Computed values

PtNiAl3 (P3m1) was studied in r²SCAN, where its density of states within about 0.4 eV of the Fermi level equals 0.219 states/eV per atom.
The (111) surface of L12 PdNi3 (Pm-3m) (6.3 Å film) was studied in GGA-PBE, where its mean distance to the nearest neighbour equals 2.518 Å, its distance between the film's outermost nuclei equals 4.294 Å and its shortest distance between two atoms equals 2.496 Å.
A nanosheet of monoclinic chromous bromide (C2/m, monoclinic) (2 layers) was studied in PBE+D3(BJ) (remark: not the ground state), where its mean distance to the nearest neighbour equals 2.528 Å, its height between the outermost atoms equals 9.206 Å and its mean spacing of the layers equals 6.170 Å.
Ti3NbCN3 (R3m) was studied in MACE-MPA-0 (machine-learned potential), where its bulk modulus equals 270 GPa.